r²SCAN run on CaAgAs (P4/nmm) finished: me* = 0.07 m_0
r²SCAN run on CaK4O9Si3 (Ama2) finished: me* = 0.49 m_0